First-principles data

| Formula | Space group | Case | Theory | Result |
|---|---|---|---|---|
| Co2FeAl | Fm-3m | +1.6% biaxial strain in the (110) plane | PBEsol+DMFT | largest lasting moment of a d shell in the paramagnet 2.553 μB; largest instantaneous moment of a d shell 2.768 μB |
| MnCo2Ge | Fm-3m | +1.6% biaxial strain in the (001) plane | PBEsol+DMFT | largest lasting moment of a d shell in the paramagnet 3.420 μB; largest instantaneous moment of a d shell 3.597 μB |
| MoNO5 | C2/c | pressure: 4 GPa | PBEsol+DMFT | largest lasting moment of a d shell in the paramagnet 0.694 μB; largest instantaneous moment of a d shell 1.675 μB; mass enhancement of the quasiparticles 1.963 |
| Nd2CuO4 | I4/mmm | pressure: 3 GPa | PBEsol+DMFT | largest lasting moment of a d shell in the paramagnet 0.174 μB; largest instantaneous moment of a d shell 0.766 μB; mass enhancement of the quasiparticles 1.690 |